{"formula": "initially clean (111) surface of Cu₂O after 2.4 O per nm² have each been replaced by 2 Cl", "case": "reaction O(surface) + Cl2(g) → 2 Cl(surface) + 1/2 O2(g), 1.24 nm² cell", "xc": "r2SCAN+rVV10", "remark": "not checked against measurements; a rebuilt layer, which a real surface needn't reach", "average ΔE of reaction over the coverage range from zero to the present coverage [eV]": -2.18}
{"formula": "initially bare rutile GeO2(110), after replacing 1.9 O per nm² by S", "case": "reaction O(surface) + H2S(g) → S(surface) + H2O(g), 1.07 nm² cell", "xc": "r2SCAN+rVV10", "remark": "not checked against measurements; sensitive to the slab's thickness", "average ΔE of reaction over the coverage range from zero to the present coverage [eV]": 0.05, "avg. reaction energy, initial coverage 0.9 nm⁻², final coverage as stated [eV]": 0.10}